{"compound": "monoclinic BiS6SbY2", "space_group": "Pm", "method": "GGA-PBEsol", "compression modulus [GPa]": 63}
{"compound": "monoclinic ordered In0.5Al0.5Sb0.25As0.75", "space_group": "Cm", "method": "PET-OMat-S+D3(BJ) (machine-learned potential)", "θ_D^el [K]": 271.0}
{"compound": "rock-salt AgCl", "system": "uniaxial strain ∥ [111]: +1.6%, transverse dimensions constant", "method": "RS-DDH", "theoretical band gap E_g [eV]": 2.89, "measured": "unstrained AgCl (Fm-3m): band gap = 3.3 eV (approximate)"}
{"compound": "rhombohedral N4Zr3", "space_group": "R-3m", "method": "LDA", "formation energy per atom [eV atom⁻¹]": -2.15}
{"compound": "tetragonal GeTi2", "space_group": "I4/mcm", "method": "vdW-DF-cx", "remark": "doubtful: it includes the strain energy of another functional's geometry", "formation energy per atom [eV atom⁻¹]": -0.60}
{"compound": "orthorhombic Al5O3P3", "space_group": "Pmm2", "method": "HSE", "average electron effective mass [m₀]": 0.39}
{"compound": "cubic Co3PtSi8", "space_group": "Pm-3m", "method": "HSE", "formation energy per atom [eV atom⁻¹]": -0.37}
{"compound": "tetragonal Ag2CuIn", "space_group": "P4/mmm", "method": "GGA-PBEsol", "remark": "doubtful", "ħω_p,c [eV]": 8.257}